Computed values

BaTi10O20 (space group P-1, #2) by r2SCAN+U shifted to the HSE06 gap -> refractive index extrapolated to infinite wavelength 2.36, ion-clamped dielectric constant 5.57, 589 nm refractive index 2.06, birefringence in the long-wavelength limit 0.460, birefringence (λ = 589 nm) 0.447, energy at which direct absorption first reaches 1 per micrometre 1.31 eV
RbPuSe4 (space group P4/nbm, #125) by DFT-HSE06 -> theoretical band gap 1.75 eV